DFT results

Within HSE06 ΔSCF, an N atom (bonded to 3 Si at 1.74 to 1.78 Å; 2.9 Å from the defect's centre; 4.2 Å into the amorphous Si3N4 from the interface at the Ga face (0001) of GaN) at an N vacancy (charge 0; spin moment 1 μB; 5.1 Å into the amorphous Si3N4 from the interface at the Ga face (0001) of GaN) in a stack of GaN capped with Si3N4 on its polar surfaces (remark: atoms' shifts narrowly missed their lab check; one small model of the interface; the mean of any spin-split line; includes a wider rearrangement of the stack; atoms move off their sites; includes this model's interface dipole) is found to have a core-level N 1s binding-energy shift (relative to the mean line inside the GaN without the defect) of 0.05 eV.